Simulation summary

Formula; Space group; Theory; Remark; Formation energy referenced to the Pnma phases of Bi₂Se₃ and Bi₂S₃ [meV atom⁻¹]
Bi2SeS2; Pnma; HSE06 hybrid DFT; doubtful: it includes the strain energy of another functional's geometry; 13.29